Ruddlesden-Popper Fe2O6Sr3 (I4/mmm), (101) face, thickness t = 3.7 Å
functional: PBEsol
remark: not the ground state
γ_surf: 0.83 J/m²

NbV4Pt5 (P4/mmm), Fe substituting for Pt (site 3 of 3), 20% Fe
functional: r²SCAN+SOC
density of states within about 0.4 eV of the Fermi energy: 0.857 states/eV per atom

PtAuAg2 (Pmm2)
functional: PBEsol
formation energy from the elements: -0.01 eV per atom

SrCuGe (strontium copper germanide) (P63/mmc), (11-20) face, thickness t = 6.2 Å
functional: r2SCAN
γ_surf: 1.00 J/m²

Zr8CrFe2Pt (C222)
functional: optPBE-vdW
remark: doubtful: it includes the strain energy of another functional's geometry
formation energy from the elements: -0.22 eV per atom

Sc2PtSn (P4/mmm), (110) surface, 9.3 Å film
functional: r2SCAN
density of states within about 0.2 eV of the Fermi energy: 0.360 states/eV per atom

MgCd2O3 (Cmc21), (100) surface, 15.8 Å film
functional: sX-LDA
computed bandgap: 2.13 eV

FeCoPtNi intermetallic (I-4m2), (100) face, thickness t = 5.5 Å
functional: HSE06
vacuum work function: 4.48 eV

Sc6Zr2Ag intermetallic (P-62m), (10-10) face, thickness t = 14.6 Å
functional: WC
density of states within about 0.2 eV of the Fermi energy: 1.477 states/eV per atom

Ni3AuSn6 intermetallic (R-3m)
functional: PBEsol
wavenumber of the lowest-lying optical phonon at the Brillouin zone centre (negative if imaginary): 52.05 cm^-1

La5Ga4Al intermetallic (P4/mmm), (101) face, thickness t = 7.3 Å
functional: PBEsol
γ_surf: 1.08 J/m²

Co6LiZnGa4 intermetallic (I4/mmm)
functional: SevenNet-0 (machine-learned potential)
arithmetic mean of the Voigt and Reuss shear moduli: 47.68 GPa
polycrystalline Young's modulus (Hill): 130.2 GPa
highest zone-center phonon frequency of the computed cell: 480.7 cm^-1
Poisson's ratio ν_H in the Hill approximation: 0.365
longitudinal sound speed in the polycrystalline material: 5.221 km/s
polycrystalline transverse sound velocity: 2.406 km/s

F3KOTe (P21), Te-site Bi, 1-in-4 replacement
functional: rev-vdW-DF2
net spin magnetic moment per cell: 1.001 Bohr magnetons
maximum spin magnetic moment on a single atom: 0.712 Bohr magnetons

NiCuAl2 intermetallic (Cm)
functional: HSE06
density of states within about 0.4 eV of the Fermi energy: 0.349 states/eV per atom

LaZnHfAs3 (lanthanum zinc hafnium arsenide) (P21/m), neutral native Zn interstitial, 24-atom supercell
functional: r²SCAN+rVV10
density of states within about 0.4 eV of the Fermi energy: 0.215 states/eV per atom

Sc4GaAlN2 (scandium gallium aluminum nitride) (P-6m2), (11-20) face, thickness t = 6.4 Å
functional: r²SCAN+SOC
remark: doubtful
density of states within about 0.2 eV of the Fermi energy: 0.680 states/eV per atom